Calculated properties

crystal & symmetry & functional & remark & hole effective mass m_h* harmonically averaged over directions [m0] \\
\hline
Mg4HgO5 & #87 & mTASK & doubtful & 1.806 \\